Calculated properties

Calculations on the reaction N-Zr(C5H5)(NMe2)2* + NH3 → N-Zr(C5H5)(NH2)(NMe2)* + HNMe2 (co-reactant's ligand exchange; following N-H* + ZrCp(NMe2)3 → N-Zr(C5H5)(NMe2)2* + HNMe2; the grafted Zr is bonded to one NH of the surface) on β-phase Si₃N₄(0001) with surface group densities of 6.0 nm⁻² (NH₂) and 6.0 nm⁻² (NH) (lateral cell area of 1.50 nm²) with rev-vdW-DF2//r2SCAN+rVV10 (remark: r2SCAN+rVV10 missed its lab check on barriers) yield an activation barrier (from the adsorbed state) of 0.71 eV, a transition-state energy (relative to the separated reactants) of 0.42 eV, a reverse barrier (from the adsorbed products) of 0.31 eV and an overall barrier (largest rise from any state to a later one, desorption included) of 0.71 eV.
Calculations on the reaction Ru(PhEt)(Et-chd) → Ru(PhEt)* + Et-chd (Ru(PhEt)(Et-chd) = (1-ethyl-1,4-cyclohexadiene)(ethylbenzene)ruthenium) at a full inhibitor layer of trimethoxy(propyl)silane (bound by Si(nPr)(OMe)3 + H* → SiC5H13O2* + CH4O; 2.8 per nm²) on amorphous SiO₂ with 4.1 OH/nm² (slab cell with a surface area of 1.45 nm²) with r2SCAN+rVV10 (remark: not checked against measurements; crowded by its periodic images; from a constrained structure, not a true saddle; one patch of a glass that a learned potential made; the slab has a lower form) yield an activation barrier (from the adsorbed state) of 6.00 eV.
With ωB97M-V//r2SCAN+rVV10 with a CCSD(T) cluster correction, we obtain for the reaction SiCl2(g) + Cl* → SiCl3* (insertion in a surface bond) at a surface Si atom on Si(001)-(2×1)-Cl surface with the in-plane lattice strained −3.0% from its unstrained value (lateral cell area of 2.22 nm²) (remark: not checked against measurements) an activation barrier (from the adsorbed state) of 0.64 eV, a transition-state energy (relative to the separated reactants) of 0.34 eV, a reverse barrier of 1.73 eV and an overall barrier (largest rise from any state to a later one) of 0.64 eV.
Calculations on the reaction SbH3(g) → SbH2* + H* (dissociative adsorption; SbH2 goes to the Si atom and H to the Ge atom) at the two atoms of one dimer (bare Si and bare Ge) on clean Si(001)-(2×1) surface (lateral cell area of 2.36 nm²) with r2SCAN+rVV10 (remark: this method missed its lab check on barriers; a lower path may exist) yield an activation barrier (from the adsorbed state) of 0.62 eV, a transition-state energy (relative to the separated reactants) of -0.41 eV and a reverse barrier of 1.83 eV.
With optB88-vdW//r2SCAN+rVV10, we obtain for the reaction Hf(NEtMe)4 → HfC12H32N4(H)* (in which the surface's O-H bond parts, with what it took from the surface in brackets; Hf(NEtMe)4 = tetrakis(ethylmethylamido)hafnium) at a full inhibitor layer of trimethoxy(propyl)silane (bound by Si(nPr)(OMe)3 + H* → SiC5H13O2* + CH4O; 2.5 per nm²), less one molecule per cell, on amorphous HfO₂ with 6.7 OH/nm² (slab cell with a surface area of 1.19 nm²) (remark: not checked against measurements; crowded by its periodic images; one patch of a glass that a learned potential made) an activation barrier (from the adsorbed state) of 0.49 eV.
Calculations on the reaction C5H10F3OSi* + H* → C5H11F3OSi at a full inhibitor layer of (dimethylamino)dimethyl(3,3,3-trifluoropropyl)silane (bound by SiMe2(C2H4CF3)(NMe2) + H* → SiC5H10F3* + C2H7N; 1.8 per nm²) on amorphous Al₂O₃ with 7.2 OH/nm² (slab cell with a surface area of 1.11 nm²) with ωB97M-V//r2SCAN+rVV10 (remark: r2SCAN+rVV10 missed its lab check on layers' densities and losses; one patch of a glass that a learned potential made; the slab has a lower form) yield an activation barrier of 1.40 eV, a reaction energy (to the adsorbed products) of 1.27 eV, a reaction energy (to the separated products) of 2.64 eV and a desorption energy of the gaseous product of 1.36 eV.
With RPBE//r2SCAN+rVV10, we obtain for the reaction O-H* + HfCl4 → O-HfCl3* + HCl (first ligand exchange) on Ge(100)-(2×1) with each dimer carrying OH on one atom and H on the other, OH always on the same side of the row (lateral cell area of 1.28 nm²) (remark: r2SCAN+rVV10 missed its lab check on barriers) an activation barrier (from the adsorbed state) of 0.78 eV, a transition-state energy (relative to the separated reactants) of 0.65 eV, a reverse barrier (from the adsorbed products) of 0.20 eV and an overall barrier (largest rise from any state to a later one, desorption included) of 0.78 eV.